Computed values

formula & symmetry & method & result \\
\hline
TiMnAl2 & No. 63 & r2SCAN & interband ε2 (3 eV) 13; interband ε2 (5 eV) 11 \\
Sn2BiTe & No. 141 & r2SCAN+rVV10 & interband ε2 (3 eV) 6.9; interband ε2 (5 eV) 1.9 \\
W8Ru & No. 139 & r2SCAN & interband ε2 (0.5 eV) 144; interband ε2 (0.75 eV) 70; interband ε2 (1 eV) 42; interband ε2 (1.25 eV) 27; interband ε2 (1.5 eV) 21; interband ε2 (2 eV) 21 \\
Nb6VGa & No. 200 & r2SCAN & interband ε2 (0.5 eV) 142; interband ε2 (0.75 eV) 95; interband ε2 (1 eV) 66; interband ε2 (1.25 eV) 51; interband ε2 (1.5 eV) 44; interband ε2 (2 eV) 27 \\
La2Pd4InAs3 & No. 115 & r2SCAN & interband ε2 (0.5 eV) 80; interband ε2 (0.75 eV) 36; interband ε2 (1 eV) 25; interband ε2 (1.25 eV) 16; interband ε2 (1.5 eV) 17; interband ε2 (2 eV) 16 \\
La2RhIrSn4 & No. 38 & r2SCAN & interband ε2 (0.5 eV) 39; interband ε2 (0.75 eV) 27; interband ε2 (1 eV) 19; interband ε2 (1.25 eV) 17; interband ε2 (1.5 eV) 14; interband ε2 (2 eV) 15 \\
W6MoCr & No. 123 & r2SCAN & interband ε2 (0.5 eV) 101; interband ε2 (0.75 eV) 56; interband ε2 (1 eV) 34; interband ε2 (1.25 eV) 29; interband ε2 (1.5 eV) 29; interband ε2 (2 eV) 23 \\
MoNiIr & No. 44 & r2SCAN & interband ε2 (0.5 eV) 47; interband ε2 (0.75 eV) 57; interband ε2 (1 eV) 53; interband ε2 (1.25 eV) 41; interband ε2 (1.5 eV) 47; interband ε2 (2 eV) 38 \\
Sc4OsGa3 & No. 123 & r2SCAN & interband ε2 (3 eV) 18; interband ε2 (5 eV) 11 \\
VCr3 & No. 225 & r2SCAN & interband ε2 (3 eV) 29; interband ε2 (5 eV) 9.9 \\
MoPt2-type VNi2 & - & r2SCAN & interband ε2 (0.5 eV) 35; interband ε2 (0.75 eV) 34; interband ε2 (1 eV) 33; interband ε2 (1.25 eV) 35; interband ε2 (1.5 eV) 37; interband ε2 (2 eV) 35 \\
Mg8RuAg2 & No. 71 & r2SCAN & interband ε2 (0.5 eV) 64; interband ε2 (0.75 eV) 46; interband ε2 (1 eV) 41; interband ε2 (1.25 eV) 32; interband ε2 (1.5 eV) 24; interband ε2 (2 eV) 25 \\